First-principles data

RPBE at r²SCAN's lattice run on 4H-CSi, (F_C + Sc_Si) complex, polytype: 4H, charge: 0, symmetry: C1 (almost Cs) finished: F–Si bond length at the defect = 1.659 Å
r2SCAN meta-GGA run on zinc-blende Si₀.₅Ge₀.₅, (Sn_Ge + Fᵢ) complex, chemically ordered alloy, defect charge -1, point group C_3v (remark: may depend on the cell's size and k-points) finished: F–Si bond length at the defect = 1.805 Å, total spin moment m_spin = 0 μ_B
r²SCAN+rVV10 run on non-crystalline HfO₂ carrying 6.7 OH per nm² of surface, F atom (bonded to Si; accepting an H bond from O) of intact adsorbed SiF2, adsorption density 0.84 nm⁻² (remark: one small patch, and a learned potential made the glass) finished: F-Si bond distance = 1.66 Å, H···acceptor distance of the hydrogen bond accepted from O = 1.88 Å, perpendicular height above the outermost heavy atom of the adsorbate-free substrate = 1.3 Å